Simulation summary

## ZnAl2Se4 (P-42m)
r2SCAN+D3(BJ) results
mean high-frequency relative permittivity: 5.690
isotropically averaged refractive index n(λ → ∞): 2.385
refractive index difference n_e − n_o: 0.003

## ZnNiLa₂C (#123)
HSE06 results
remark: doubtful: a missing or small moment may come from starting with too little spin, or none
average DOS within approximately ±0.2 eV of the Fermi level: 0.634 states/eV per atom

## ordered TiSi₀.₅Ge₀.₅ (#65)
LDA results
average DOS within approximately ±0.2 eV of the Fermi level: 0.608 states/eV per atom
average electron speed at the Fermi level: 3.482 10⁵ m/s

## AlGa₂In₃N₆ (#25)
PET-OMat-S (machine-learned potential) results
ΔH_f: -0.34 eV/atom

## SnZn₂Zr₃ (#123)
PET-OMAD-S (machine-learned potential) results
V/N: 19.0 Å³/atom

## BaSrCa2Sb2O (I4mm), -3.6% biaxial strain in the (001) plane
SevenNet-0 (machine-learned potential) results
remark: without LO-TO splitting
highest-frequency Γ mode without LO–TO splitting: 246 1/cm

## HfCu₂S₃ (#11)
r²SCAN results
ΔH_f: -1.05 eV/atom

## Cd₂OSe (#122)
WC results
remark: without LO-TO splitting
highest-frequency Γ mode without LO–TO splitting: 434 1/cm